crystal	space group	method	magnitude of the volume change per added H atom [Å^3]
Lu₂Cu₂In	P4/mbm, tetragonal	r2SCAN meta-GGA	1.3